We ran r²SCAN on Sc2CuSe in Cmcm, no. 63 and found that its volume is 19 Å³/atom.
When Ba2AuIn12 in P4/nbm, no. 125 is calculated with r²SCAN, the volume is 28 Å³/atom.
We ran r²SCAN on SrNiAl2 in Cmcm, no. 63 and found that its volume is 21 Å³/atom.
When RbPbVO4 in P21/m, no. 11 is calculated with r²SCAN, the volume is 20 Å³/atom.
When Ta4Mo2Ga3C3 in C2/c, no. 15 is calculated with r²SCAN, the volume is 14 Å³/atom.
When Ca2Ir3ZnAl4 in P-4m2, no. 115 is calculated with r²SCAN, the volume is 18 Å³/atom.
We ran r²SCAN on Ca2Cu2ThS5 in C2/m, no. 12 and found that its volume is 21 Å³/atom.
We ran r²SCAN on Fe6GeSi in P4/mmm and found that its volume is 12 Å³/atom.
When Ba2MgAg7 in P-4m2, no. 115 is calculated with r²SCAN, the volume is 25 Å³/atom.
When Sc3Pt4Zn4 in Immm, no. 71 is calculated with r²SCAN, the volume is 17 Å³/atom.
We ran r²SCAN on FeNiAl5 in Amm2, no. 38 and found that its volume is 14 Å³/atom.
We ran r²SCAN on Rb2OsF8 in Imm2, no. 44 and found that its volume is 17 Å³/atom.